According to DD-PBE0 on HSE06 geometries, C on Si's site next to interstitial H in alpha-quartz SiO2 [P3221] (charge 0, spin 1/2, about C1 symmetry, nucleus: O with 1 C at 1.33 Å and 1 Si at 1.60 Å, 1.33 Å from the atom with the most spin) (remark: this charge is never the stable one) has a ¹⁷O isotropic hyperfine coupling constant of -58.6 MHz, a ¹⁷O anisotropic HFCC A_aniso (A∥ = A_iso + 2A_aniso) of -15.2 MHz, an eQV_zz/h at the ¹⁷O nucleus of -10.5 MHz and a Voronoi spin population of the atom of 0.087 electrons. According to rev-vdW-DF2, the surface reaction C2H4_ads → CH2CH_ads + H_ads on single-crystal Mo(110) (remark: not checked against measurements) has a ΔE_rxn (species adsorbed separately) of -0.47 eV. According to r²SCAN, F on O's site in amorphous In-Ga oxide (In:Ga = 3:1) (remark: a learned potential made the glass; not checked against measurements; the sites that gave a value needn't be typical) has a σ(ΔE_rxn) over sites for filling V_O from ½F2 (q = 0 → +1, EF = EC) of 0.37 eV. At the binary-encounter-Bethe (BEB) theory on Hartree-Fock orbitals with an ωB97M-V threshold level, gaseous BMe(NEt2) (name: (diethylamido)(methyl)boron) (remark: not checked against measurements) shows a peak total electron-impact ionisation cross-section of 17.7 Å² and a peak position of the electron-impact ionization cross section of 74 eV. According to r2SCAN-D4//PBE0-D3(BJ), the gas-phase reaction Ti(NMe2)3(NSi2H6) → Ti(NMe2)3 + NSi2H6 (NSi2H6: disilylamido) (remark: not checked against measurements) has an enthalpy of bond dissociation at 298 K of 419.0 kJ/mol. At the r²SCAN level, a substitutional Mg impurity at the B site (Mg_B) in c-boron arsenide (charge state -1) shows a Mg displacement from the ideal lattice site of 0.00 Å. According to r2SCAN+rVV10, a full inhibitor layer of butanethiol (bound by BuSH + NH2* → C4H9S* + NH3) on aminated m-HfO2(001) with 3.8 bridging NH2/nm² and 3.8 bridging OH/nm² (1.06 nm² slab cell, inhibitor loading 3.8 molecules/nm²) (remark: the slab has a lower form) has a largest opening diameter after removal of the most weakly bound molecule of 3.0 Å, a fraction of surface area covered by the molecules' vdW spheres of 0.94, a maximum pinhole diameter of 0.5 Å and a mean z_top of the molecules above the surface of 5.0 Å. At the r2SCAN+rVV10 level, single palladium atom on free-standing graphene with a triple vacancy (at its landing site) shows a Bader charge of Pd of 0.56 e, a Pd magnetic moment (Hirshfeld) of 0.00 μB, a total spin moment of the cell of 0 μB and a shortest palladium–carbon distance of 2.00 Å. According to r²SCAN, charge-compensated Al-doped tetragonal ZrO2 (P42/nmc) with Al on 6.25% of cation sites and vacancies on 1.56% of O sites (in-plane cell vectors of the polar phase's (001) plane scaled by -2% biaxial strain, own orientation of lowest energy, one special quasi-random Zr30Al2O63 cell) (remark: the same calculation in r2SCAN+rVV10 missed its lab check) has a mean static k value at fixed strain of 36.7, an ε⊥ at constant strain (4-fold axis in-plane) of 48.4, a smallest principal component of the clamped static dielectric tensor of 19.1, an intermediate principal static dielectric constant at constant strain of 42.3 and a largest principal static relative permittivity ε^S of 48.7. At the rev-vdW-DF2 level, the surface reaction SiHCl_ads → SiH_ads + Cl_ads on single-crystal Co(0001) (remark: not checked against measurements) shows a ΔE_rxn (species adsorbed separately) of -0.56 eV. At the CCSD(T)//ωB97X-D3(BJ) level, the process e⁻ + Ru(O2CH) → Ru⁻ + O2CH (DEA, gas phase) (remark: not checked against measurements; an atom's spin-orbit lowering may be too small) shows a thermochemical onset at 0 K of 2.84 eV. According to r2SCAN with HSE06 band edges, a substitutional Mo impurity at the Cu site (Mo_Cu) in cuprite cuprous oxide has a lowest stable charge state q of -1 e. At the DD-PBE0 on HSE06 geometries level, the vacancy–O complex (V_Ga–O_N) in gallium nitride (charge -1, spin 1/2, about C1 symmetry, nucleus: Ga with 4 N at 1.92 to 1.96 Å, 1.92 Å from the atom with the most spin) (remark: the isotropic part lacks core polarization) shows a gallium-69 contact hyperfine constant of -96.0 MHz and a ⁶⁹Ga anisotropic hyperfine parameter b (A∥ = a + 2b) of 0.85 MHz. According to RPBE ΔSCF on r2SCAN+rVV10 geometries, an N atom (in C6H19N3Si; bonded to 2 C and Si) of reacted SiH(NMe2)3 (rearranged) on Ir(111), with a quarter layer of O in fcc hollows (2×2) (coverage 0.98 per nm²) (remark: its lab check passed, but had no case like this; other products may be lower; the hole is probably overscreened in this small cell) has a N 1s core-level binding energy relative to EF (calibrated against one experimental peak) of 399.54 eV. According to r2SCAN+rVV10//rev-vdW-DF2, Ta(CH3O)2N* + H* → Ta(CH3O)N* + CH3OH* on the N-terminated ε-TaN(10-11) surface (remark: this method puts whole depositions too far uphill) has a ΔE_rxn (species adsorbed separately) of 2.09 eV. According to LDA, Sc/Ta co-substituted anatase TiO2 with 1 Sc and 1 Ta on the Ti sublattice per 16 f.u. (lowest arrangement found, stress-free, space group Pmm2, the ideal anatase cell's axes a ≤ b, single domain at 0 K and fixed strain) (remark: the same calculation in r2SCAN+rVV10 missed its lab check) has an effective dielectric constant along the a axis over a ±1 MV/cm field range of 57.0, a ΔPa at E = 1 MV/cm of 4.96 μC/cm² and an energy stored per unit volume at 1 MV/cm in the a direction of 2.43 J/cm³.